Computed values

We ran r2SCAN meta-GGA on NiMoN2 (Amm2) and found that its volume per atom is 10 Å^3/atom. We ran r²SCAN+rVV10 on CoTiW2S6 (Cmcm) and found that its volume per atom is 17 Å^3/atom. When CrSb2O4 (P4_2/mbc) is calculated with r2SCAN meta-GGA, the volume per atom is 14 Å^3/atom. We ran r2SCAN meta-GGA on Ge2TcO6 (P2_1/c) and found that its volume per atom is 10 Å^3/atom. We ran r2SCAN meta-GGA on Sr2GeTcO6 (Fm-3m) and found that its volume per atom is 12 Å^3/atom. We ran r2SCAN meta-GGA on Ca3HfO5 (C2/m) and found that its volume per atom is 14 Å^3/atom. We ran r²SCAN+rVV10 on CrHfNSe2 (C2/m) and found that its volume per atom is 17 Å^3/atom. We ran r2SCAN meta-GGA on Ti2Fe2RhSn (P-3m1) and found that its volume per atom is 14 Å^3/atom. We ran r2SCAN meta-GGA on ZnGa2TiO6 (Imm2) and found that its volume per atom is 11 Å^3/atom. When Lu6CdSnO12 (R3) is calculated with r2SCAN meta-GGA, the volume per atom is 13 Å^3/atom. When Fe6RuAl8 (P4/mmm) is calculated with r2SCAN meta-GGA, the volume per atom is 13 Å^3/atom. When Mn3TiN3 (Pmmm) is calculated with r2SCAN meta-GGA, the volume per atom is 10 Å^3/atom. We ran rev-vdW-DF2 on PoTeSe (Pmn2_1) and found that its volume per atom is 35 Å^3/atom. We ran r²SCAN+rVV10 on Zn2(CO3)S (P2) and found that its volume per atom is 12 Å^3/atom. When VCu2Zn (Pmma) is calculated with r2SCAN meta-GGA, the volume per atom is 12 Å^3/atom. When GdGaO2 (P2_1) is calculated with r2SCAN meta-GGA, the volume per atom is 15 Å^3/atom.